DFT results

r2SCAN meta-GGA run on HfAl3 (I4/mmm), carbon interstitial, D022 structure (remark: not checked against measurements) finished: formation energy relative to the most stable C site in the extreme Al-rich limit, where a native defect has zero formation energy = 0.00 eV, formation energy relative to the most stable C site in the extreme Hf-rich limit, where a native defect has zero formation energy = 0.00 eV, defect formation energy relative to the lowest-energy C site, with chemical potentials halfway between their extremes = 0.00 eV
LAK ΔSCF on r2SCAN geometries run on amorphous In-Ga-Zn-O (In:Ga:Zn = 1:3:6), O atom (neighbours Zn at 1.88 Å (which has 3 O), Zn at 1.97 Å (4 O), Zn at 1.99 Å (4 O), In at 2.25 Å (6 O); 3.62 Å from the defect) at an O vacancy holding one H (charge -1; as H on metal; the missing O was bonded to 1 In and 2 Zn; nearest metals Zn at 1.8 Å, In at 2.1 Å, Zn at 2.8 Å, Zn at 2.8 Å and Zn at 3.0 Å) (remark: not checked against measurements; a learned potential made the glass; it may ionize in a larger cell; metals trap two of the electrons, and in HSE06 such forms are almost never as stable as charge +1; without the cell's charged background, about 0.2 eV higher per unit of positive charge) finished: ΔBE(O 1s) relative to the O mean in the defect-free film = -0.49 eV
harmonic transition-state theory on RPBE//rev-vdW-DF2 run on reaction CH3* → CH2* + H* on Al-terminated θ-CuAl2(001) precovered with 4.1 CH3 per nm², 1.46 nm² cell (remark: the surface itself rearranges) finished: log10 of the forward rate constant in s⁻¹ at 200 °C = -2.7, log10 of the forward rate constant in s⁻¹ at 300 °C = 0.0, log10 of the forward rate constant in s⁻¹ at 400 °C = 1.9, log10 of the site-normalized backward rate constant in s⁻¹ at unit coverages, 300 °C = -1.4
scalar-relativistic r2SCAN run on isolated F⁰–Mo⁰ atom pair, lowest electronic state found finished: energy of the HOMO with the atoms 1.1 Å apart = -3.88 eV, energy of the HOMO with the atoms 1.2 Å apart = -4.01 eV, energy of the HOMO with the atoms 1.3 Å apart = -4.12 eV, energy of the HOMO with the atoms 1.4 Å apart = -3.47 eV, energy of the HOMO with the atoms 1.5 Å apart = -3.83 eV, energy of the HOMO with the atoms 1.6 Å apart = -4.21 eV
DD-PBE0 on HSE06 geometries run on β-Si3N4 (P63/m), Al on Si's site next to a vacancy of N, charge +1, spin 1/2, on the N site with 3 Si at a mean 1.73 Å, about Cs symmetry, nucleus: N with 3 Si at 1.69 to 1.77 Å, 1.69 Å from the atom with the most spin (remark: this charge is never the stable one) finished: ¹⁴N isotropic hyperfine coupling constant = 14.2 MHz, ¹⁴N dipolar HFCC A_dip (A∥ = A_iso + 2A_dip) = 2.36 MHz, ¹⁴N quadrupole coupling constant e²qQ/h = -2.08 MHz, net unpaired spin inside the atomic Voronoi polyhedron = 0.046 electrons
r2SCAN meta-GGA run on Hf3Sb (I-4), r2SCAN structure finished: average Fermi velocity = 1.98 ×10⁵ m/s
transition-state theory on HSE06-D3(BJ)//r2SCAN+rVV10 run on methylated amorphous SiO2 with 2.8 Si-CH3/nm² and 1.4 OH/nm² (model of SiOCH), reaction [C2H3O2]* + Ru(dmbd)(CO)3 → [C2H3O2]Ru(dmbd)(CO)2* + CO (Ru(dmbd)(CO)3 = tricarbonyl(2,3-dimethylbutadiene)ruthenium) at a full inhibitor layer of acetic acid (bound by AcOH + OH* → C2H3O2* + H2O; 0.7 per nm²), 1.45 nm² cell, gas at 10 Pa (remark: not checked against measurements; from a constrained structure, not a true saddle; one patch of a glass that a learned potential made; the slab may have a lower form; with estimated vibrations) finished: log10(net TOF / s⁻¹) at 150 °C, without competing reactions = -18.6, log10(net TOF / s⁻¹) at 250 °C, without competing reactions = -15.6, log10(net TOF / s⁻¹) at 350 °C, without competing reactions = -13.5
HSE06 hybrid DFT run on zinc-blende GaAs (F-43m), interstitial Al, charge +3 finished: Al self-force constant (same in all directions) = 7.8 eV/Å²
r2SCAN+rVV10//rev-vdW-DF2 run on cyclo[CH2CH2CH2CH2CH2CH]* on W(110) (remark: the same calculation in rev-vdW-DF2 missed its lab check) finished: formation energy (reference species: CH4(g), H2(g)) = 3.89 eV
optB88-vdW//rev-vdW-DF2 run on reaction HCHO* → CH2* + O* on Si-terminated ZrSi2(021) (axes c < a < b) (remark: not checked against measurements) finished: reaction energy for separately adsorbed reactants and products = -1.50 eV
ωB97M(2)//PBE0-D3(BJ) run on gas-phase reaction AsH2(hmds) → AsH + SiMe3(NHSiMe3), hmds: bis(trimethylsilyl)amido (remark: not checked against measurements) finished: molar enthalpy of reaction, Δ_rH_m, at 298 K = 125.9 kJ/mol
transition-state theory on optB88-vdW//r2SCAN+rVV10 run on amorphous Ta2O5 with 4.7 OH/nm², reaction RuCp2 → Ru(C5H5)* + C5H5* (RuCp2 = bis(cyclopentadienyl)ruthenium), 1.27 nm² cell, gas at 10 Pa (remark: r2SCAN+rVV10 missed its lab check on sticking probabilities; one patch of a glass that a learned potential made; the saddle may be that of another motion; the slab has a lower form; with estimated vibrations) finished: log k (base 10, k in s⁻¹) for the surface reaction from the adsorbed state at 250 °C = -10.7
HSE06 on r2SCAN geometries run on amorphous oxide of In and Ga in the atomic ratio 1:1, O atom (bonded to 2 In and 1 Ga; 2.85 Å from the defect) at an O vacancy (charge 0; the missing O was bonded to 1 In and 2 Ga; nearest metals Ga at 1.4 Å, Ga at 1.6 Å, In at 2.6 Å, In at 3.8 Å and In at 3.9 Å) (remark: such values missed their lab check; a learned potential made the glass) finished: oxygen-17 quadrupolar coupling C_Q = 4.47 MHz
r2SCAN-D4//ωB97X-D3(BJ) run on S⁻ formation via the gas-phase ion-pair process YS + e → S⁻ + Y⁺ + e (remark: not checked against measurements; a ground state's spin is unsure) finished: thermochemical onset at 0 K = 9.60 eV
scalar-relativistic r2SCAN run on isolated Cl⁰–Ca⁰ atom pair, lowest electronic state found, spin-unrestricted finished: twice the total spin projection (2S_z) at 0.8 Å = 3, twice the total spin projection (2S_z) at 0.9 Å = 3, twice the total spin projection (2S_z) at 1 Å = 3, twice the total spin projection (2S_z) at 1.1 Å = 1, twice the total spin projection (2S_z) at 1.2 Å = 1, twice the total spin projection (2S_z) at 1.3 Å = 1
RPBE//rev-vdW-DF2 run on SiBr3CH3 on the Si-terminated (110) surface of Mo3Si (remark: the same calculation in rev-vdW-DF2 missed its lab check; an adsorbed state has a lower form, perhaps behind a barrier) finished: adsorption energy (negative values indicate binding) = 0.37 eV, formation energy (gas-phase reference states: CH4, SiH4, HBr, H2) = -1.50 eV
PBEsol ΔSCF on r2SCAN geometries run on beta-gallia (C2/m), cadmium substitutional on gallium, charge -1, on the Ga site with 6 O at 1.94 to 2.07 Å, atom: Ga with 6 O at 1.90 to 2.08 Å, 3.1 Å from the defect (remark: such values missed their lab check, which had only other elements) finished: Ga 2p XPS chemical shift vs. the equivalent site in the defect-free crystal = -0.49 eV, Ga 2p core-level binding energy shift relative to the average over Ga sites in the perfect crystal = -0.56 eV
DFT-LDA run on TiO2 (rutile), (111) film strained 50% of the way to the lattice of SnO2, space group Cc, the ideal rutile cell's axes a ≤ b (remark: not checked against measurements; the cell is polar, so this may be a frozen ferroelectric's response; undoped rutile TiO2 comes out much too soft) finished: polarization estimated from nominal ionic charges = 14.7 μC cm⁻²
PBE0-D3(BJ)//ωB97X-D3(BJ) run on gas-phase dissociative ionization e⁻ + AlCl(OEt) → Al(OEt) + Cl⁺ + 2 e⁻ (remark: not checked against measurements) finished: thermochemical onset at 0 K = 16.05 eV
transition-state theory on optB88-vdW//r2SCAN+rVV10 run on clean copper (111) surface, reaction Ru(tmm)(CO)3 → Ru(tmm)(CO)2* + CO* (Ru(tmm)(CO)3 = tricarbonyl(trimethylenemethane)ruthenium) at a full inhibitor layer of 1-hexyne (bound by BuCCH → C6H9* + ½ H2; 6.1 per nm²), less one molecule per cell,, 1.48 nm² cell, gas at 10 Pa (remark: not checked against measurements; from a constrained structure, not a true saddle; the inhibitors move aside, over an unknown barrier; the top may be a constrained point on the way into the layer; with estimated vibrations) finished: Arrhenius activation energy for reaction from the adsorbed state (250 °C) = 2.15 eV, log k (base 10, k in s⁻¹) for the surface reaction from the adsorbed state at 250 °C = -8.7, log10(k_rev/s⁻¹) at 250 °C = -0.5, log10 of the site-normalized forward reaction rate in s⁻¹ at 250 °C, treating the reaction as irreversible = -16.9
HSE06 on r2SCAN geometries run on amorphous InGaZnO4 of low density (5.24 g/cm³), O atom (bonded to 1 In, 1 Ga and 1 Zn; 2.89 Å from the defect) at interstitial H (charge -1; as H on metal; nearest metals In at 1.9 Å, In at 2.1 Å, Ga at 3.1 Å, Ga at 3.1 Å and Zn at 3.4 Å) (remark: such values missed their lab check; a learned potential made the glass; usually not the lowest form at this charge) finished: oxygen-17 quadrupolar coupling C_Q = 4.39 MHz
transition-state theory on rev-vdW-DF2//r2SCAN+rVV10 run on (0001) face of 4H-SiC with a single hydrogen atom on every outermost silicon, aniline adsorbed, 0.98 nm² cell, gas at 10 Pa (remark: not checked against measurements; on the hexagonally stacked one of this polytype's two terraces) finished: log10 of the equilibrium site occupancy (fraction of sites) by the intact molecule at 250 °C, neglecting reactions = -8.9
B2GP-PLYP-D3(BJ)//ωB97X-D3(BJ) run on gas-phase dissociative ionization e⁻ + Si(nPr)F2 → SiF2 + nPr⁺ (rearranged) + 2 e⁻ (remark: not checked against measurements) finished: thermochemical onset at 0 K = 8.83 eV
LC-ωPBE-D3(BJ)/SMD//B3LYP-D4 with no outer waters run on aqueous conversion of [Cu(C3H4N2)(H2O)2]⁺ (distorted T-shaped, singlet, ligand bound by 1 ring N, protonated at ring N) to [Cu(C3H4N2)(H2O)3]⁺ (tetrahedral, singlet, ligand bound by 1 ring N, protonated at ring N), balanced by liquid water; ligand, in any protonation state: imidazole (remark: not checked against measurements) finished: standard Gibbs free energy change at 25 °C = 12.8 kJ/mol